Crystal  Symmetry  System  Method  Remark  Result
BeHgZn3Te5  Imm2, orthorhombic  -  N12  -  directionally averaged hole effective mass (harmonic mean) 0.189 m_e
Bi2O2BrI  P4mm  sheet, 2 layers  r²SCAN+D3(BJ)  -  directionally averaged hole effective mass (harmonic mean) 0.476 m_e
ZrS2  R-3m, rhombohedral  two-dimensional crystal, 1-layer  r²SCAN+D3(BJ)  -  directionally averaged hole effective mass (harmonic mean) 0.281 m_e
Ac4Cu2Ag2O4SeS3  Fmm2  -  PBEsol  -  directionally averaged hole effective mass (harmonic mean) 0.593 m_e; ΔE_mix vs. I4mm Ac4Cu4O4SeS3 and I4mm Ac4Ag4O4SeS3 22.27 meV atom⁻¹
MnPdO4  C2/m, monoclinic  two-dimensional crystal, 2-layer  rVV10  not the ground state; doubtful  directionally averaged hole effective mass (harmonic mean) 3.346 m_e
RaGa2Br6  R3  sheet, 1 layer  r²SCAN+D3(BJ)  -  directionally averaged hole effective mass (harmonic mean) 7.707 m_e
Ga2GeSe  I-42d  -  PBEsol  doubtful  directionally averaged hole effective mass (harmonic mean) 0.063 m_e
Al5PAsSb3  R3m, rhombohedral  -  PBEsol  -  directionally averaged hole effective mass (harmonic mean) 0.214 m_e; Hill shear modulus 32.73 GPa; VRH Young's modulus 83.26 GPa; stiffness matrix element C11 109.0 GPa; stiffness matrix element C12 37.83 GPa
InSiTe3  -  two-dimensional crystal  PBEsol  -  directionally averaged hole effective mass (harmonic mean) 0.302 m_e
CsRb2Ag3Sb2  R-3m  -  PBEsol  -  directionally averaged hole effective mass (harmonic mean) 0.589 m_e; Hill shear modulus 9.92 GPa; VRH Young's modulus 25.46 GPa; stiffness matrix element C11 32.30 GPa; stiffness matrix element C12 11.86 GPa; stiffness matrix element C13 13.39 GPa
InAlBP3  P3m1, trigonal  -  rMS-RPBEl  -  directionally averaged hole effective mass (harmonic mean) 0.292 m_e
KAg3ZrSe4  P-43m, cubic  -  MS-PBEl  -  directionally averaged hole effective mass (harmonic mean) 0.725 m_e